Computed values

## ZnCd2S2Te (space group P3m1), (11-20) surface, 10.4 Å thick film
PBEsol+D3(BJ) results
ionization energy: 5.2 eV

## lead(IV) oxide (PbO2), (110) surface slab, thickness ≈ 9 Å, S substituted for the outermost O
HSE06 hybrid DFT results
ionization energy: 7.6 eV

## Sc2O2ClBr (space group Pmm2), 2D form, 2 layers thick
HISS results
remark: doubtful
ionization energy: 8.7 eV

## RuTlF6 (space group R-3m), (11-20) surface, 3.9 Å film
r2SCAN+SOC results
ionization energy: 8.1 eV

## sodium thorium silver selenide (Na2ThAg2Se4) (space group C2/m), (0 0 1) surface, 6.9 Å thick film
HISS results
ionization energy: 4.5 eV

## Pt2HfS3Se3, 2D form
r2SCAN+rVV10 results
remark: doubtful
ionization energy: 5.8 eV

## K3Na2I5 (space group Immm), (010) surface, 10.3 Å film
HSE12s results
ionization energy: 6.4 eV

## anticotunnite lithia, (0 1 0) surface, 4.6 Å thick film
HSE06 hybrid DFT results
ionization energy: 4.7 eV

## cesium rubidium telluride (CsRbTe3) (space group Cmc21), (1 1 0) surface, 20.5 Å thick film
r2SCAN meta-GGA results
ionization energy: 4.1 eV

## ordered GaP0.5Sb0.5 (space group P3m1), (11-20) surface, 6.1 Å thick film
HSE12+SOC results
ionization energy: 5.6 eV

## silver tin arsenide (AgSn2As3) (space group Cc), (0 1 0) surface, 12.8 Å thick film
HISS results
ionization energy: 4.9 eV

## Zn3SSe2 (space group I-4m2), (1 0 0) surface, 3.9 Å thick film
HSE06 hybrid DFT results
ionization energy: 6.4 eV

## Bi2OS2 (space group C2/m), sheet, 1 layer
DFT-LDA results
ionization energy: 5.5 eV

## Cd3STe2 (space group Imm2), (0 1 0) surface, 13.3 Å thick film
mTASK results
ionization energy: 5.6 eV

## Mo2Nb2S3Se5 (space group Cm), 2D form, layer count 1
HISS results
remark: doubtful
ionization energy: 6.3 eV

## RbMnVCl6 (space group P312), (11-20) surface, 6.3 Å film
HSE06 hybrid DFT results
ionization energy: 7.6 eV